hybrid DFT (HSE06) predicts that H interstitial close to the Si(001)/Si4O5N2 interface (0.0 Å deep in the amorphous Si4O5N2 measured from interface #1, number of Si bonds 1 for charge +1 e and 1 for charge -1 e) (remark: one site in one model; includes a wider rearrangement of the stack; its rebonding leaves an atom further out short of a bond; this method missed its lab check; includes rebonding) has a vertical trap level ET − EV(Si) for charge 0 → +1 of -0.03 eV, an energy gained by relaxing the defect in charge state +1 from the geometry of charge state 0 of 0.45 eV and a ΔQ = (Σ mi ΔR_i²)^½ between charge states +1 and 0 of 4.8 amu^½ Å.

hybrid DFT (HSE06) predicts that a vacant Si site near the SiO2/Si(001) interface (structural model 3) (d = 3.4 Å into Si from interface 1, 4 bonded Si neighbours) (remark: one site in one model; one charge is only metastable; includes a wider rearrangement of the stack; this method missed its lab check) has a vertical trap level ET − EV(Si) for charge -1 → -2 of 1.44 eV, an energy gained by relaxing the defect in charge state -2 from the geometry of charge state -1 of 0.14 eV, a vertical trap level ET − EV(Si) for charge -2 → -1 of 1.08 eV, an energy gained by relaxing the defect in charge state -1 from the geometry of charge state -2 of 0.22 eV and a ΔQ = (Σ mi ΔR_i²)^½ between charge states -1 and -2 of 2.9 amu^½ Å.